We ran r2SCAN meta-GGA on a Si–Si defect pair (Si_Hf–Si_Hf) in m-HfO2 (μ_tot(q = +1) = 1 μB, μ_tot(q = 0) = 0 μB) and found that its generalized coordinate change ΔQ, charge states +1/0 is 3.12 amu^½ Å and its max. atomic displacement, +1/0 is 0.20 Å.
We ran HISS on a Se vacancy in ZnSe (zinc selenide) (μ_tot(q = +1) = 1 μB, μ_tot(q = 0) = 0 μB) (remark: one charge is never the lowest (negative U)) and found that its generalized coordinate change ΔQ, charge states +1/0 is 12.18 amu^½ Å and its max. atomic displacement, +1/0 is 0.88 Å.
We ran HSE06 hybrid DFT on a single germanium vacancy near the boundary between SiO2 and (110) Si0.75Ge0.25 pseudomorphically strained to silicon (4.6 Å inside the Si0.75Ge0.25 layer from interface no. 2, 4-fold Si coordination) (remark: one site in one model; the defect moves or rebonds away from this site; this method missed its lab check) and found that its offset ΔQ of the potential energy minima in the configuration coordinate diagram, +1/-2 is 9.2 amu^½ Å.
We ran HISS on As on the Zr site in monoclinic ZrO2 (μ_tot(q = +1) = 0 μB, μ_tot(q = 0) = 1 μB) (remark: one charge is never the lowest (negative U)) and found that its generalized coordinate change ΔQ, charge states +1/0 is 5.06 amu^½ Å and its max. atomic displacement, +1/0 is 0.70 Å.
When a Te vacancy in CdTe (cadmium telluride) (μ_tot(q = +1) = 1 μB, μ_tot(q = 0) = 0 μB) is calculated with HISS (remark: one charge is never the lowest (negative U)), the generalized coordinate change ΔQ, charge states +1/0 is 18.63 amu^½ Å and the max. atomic displacement, +1/0 is 1.43 Å.
We ran DD-r2SCAN on Hg on the Al site in sapphire (Al2O3) (μ_tot(q = -2) = 1 μB, μ_tot(q = -3) = 0 μB) and found that its generalized coordinate change ΔQ, charge states -2/-3 is 2.30 amu^½ Å and its max. atomic displacement, -2/-3 is 0.14 Å.
We ran HSE06 hybrid DFT on a near-interface H interstitial at Si3N4 on GaN(1-100) (3.4 Å deep in the amorphous Si3N4 measured from interface #2, number of bonds: 1 to N for charge +1 e, 1 to Si for charge -1 e) (remark: one site in one model; one charge is only metastable; not converged with the cell's size; this method missed its lab check; includes rebonding) and found that its offset ΔQ of the potential energy minima in the configuration coordinate diagram, +1/-1 is 9.2 amu^½ Å.
When a S–Li defect pair (S_N–Li_Ga) in GaN (gallium nitride) (μ_tot(q = 0) = 1 μB, μ_tot(q = -1) = 0 μB) is calculated with r2SCAN meta-GGA, the generalized coordinate change ΔQ, charge states 0/-1 is 1.34 amu^½ Å and the max. atomic displacement, 0/-1 is 0.11 Å.
When K on the Al site in AlN (aluminum nitride) (μ_tot(q = +1) = 1 μB, μ_tot(q = 0) = 0 μB) is calculated with r2SCAN meta-GGA (remark: the spin is unsure; may be a broken-symmetry spin state), the generalized coordinate change ΔQ, charge states +1/0 is 1.73 amu^½ Å and the max. atomic displacement, +1/0 is 0.18 Å.
We ran r2SCAN meta-GGA on a vacancy of Sn in rutile SnO2 (P42/mnm) (net spin 1 μB at charge -3 and 0 μB at charge -4) (remark: an unsure charge correction) and found that its generalized coordinate change ΔQ, charge states -3/-4 is 2.70 amu^½ Å and its max. atomic displacement, -3/-4 is 0.22 Å.
We ran HSE06 hybrid DFT on As on Si's site next to Zn on Si's site in diamond cubic Si (Fd-3m) (net spin 1 μB at charge 0 and 0 μB at charge -1) and found that its generalized coordinate change ΔQ, charge states 0/-1 is 1.36 amu^½ Å and its max. atomic displacement, 0/-1 is 0.08 Å.
When a H–W defect pair (H_i–W_Hf) in HfZrO4 (hafnium zirconium oxide) (#7) (spin state with total moment 2 μB for defect charge -1 and 1 μB for defect charge -2, metastable form of the defect at charge -2) is calculated with HSE06 hybrid DFT, the generalized coordinate change ΔQ, charge states -1/-2 is 5.09 amu^½ Å and the max. atomic displacement, -1/-2 is 0.26 Å.